* MoRh in P4/mmm, No. 123: r2SCAN+SOC E_form -0.19 eV/atom
* AsCaNNi in P4/nmm, No. 129: DFT-HSE06 (remark: doubtful: it includes the strain energy of another functional's geometry) E_form -0.66 eV/atom
* AlN₇Sc₆ in R3̄m, No. 166: PET-OMat-S (machine-learned potential) E_form -1.84 eV/atom
* CMoTi in R3m, No. 160: MS-PBEl (remark: doubtful: it includes the strain energy of another functional's geometry) E_form -0.40 eV/atom
* Mg4TiIn in Amm2: vdW-DF (remark: doubtful: it includes the strain energy of another functional's geometry) E_form 0.08 eV/atom
* Pt₃S₈Sn in P2/m, No. 10, isolated sheet, layer count 1: DFT-r2SCAN (remark: doubtful: it includes the strain energy of another functional's geometry) E_form -0.48 eV/atom
* AgCr₄Se₈Zn in F4̄3m, No. 216: r2SCAN+rVV10 (remark: doubtful: it includes the strain energy of another functional's geometry) E_form -0.75 eV/atom
* Ge₄MoRu in P2₁/m, No. 11: DFT-r2SCAN E_form -0.08 eV/atom
* Si₆TaVW in Fmm2, No. 42: SCAN+rVV10 (remark: doubtful: it includes the strain energy of another functional's geometry) E_form -0.34 eV/atom
* InGa3Al4Sb4As4 in P1: PET-OMAD-S (machine-learned potential) E_form -0.20 eV/atom
* Cd₃SSeTe in P6₃mc, No. 186: DFT-HSE06 E_form -0.68 eV/atom
* AlCuNiZn in F4̄3m, No. 216: DFT-r2SCAN E_form -0.33 eV/atom
* Ir₅Nb₄V in P4/mmm, No. 123: SevenNet-0 (machine-learned potential) E_form -0.49 eV/atom
* magnesium boronitride in P4/mmm, No. 123: DFT-PBEsol E_form -0.87 eV/atom
* BiCaMg in I4/mmm, No. 139: PET-OMat-S (machine-learned potential) E_form -0.56 eV/atom
* Ba3Al4 in Immm: PET-MAD-S 1.6 (machine-learned potential) E_form -0.24 eV/atom